ordered Hf<sub>0.5</sub>Zr<sub>0.5</sub>O<sub>2</sub> [Pc, #7], Pd<sub>i</sub> migration, an ordered alloy, path: the lowest for long-range travel along one line, charge 0
functional: PBEsol
remark: a rival form or path lies close; not checked against measurements
migration volume (positive if pressure raises the barrier): 3.6 Å³
slope of the migration barrier with tensile biaxial strain in the (001) plane: -149 meV/%
slope of the migration barrier with tensile strain under uniaxial stress along [100]: -68 meV/%

N<sub>3</sub>Ta<sub>4</sub> [I4/mmm, #139], dissolved Ni, an ordered alloy, rich limits set by the pure elements or spontaneous vacancies, ignoring other compounds
functional: PBEsol on r2SCAN geometries
remark: not checked against measurements; this route is in doubt
equilibrium activation energy of diffusion as an interstitial, from its most stable site (Ta-rich): 5.02 eV
equilibrium activation energy of diffusion as an interstitial, from its most stable site (N-rich): 6.03 eV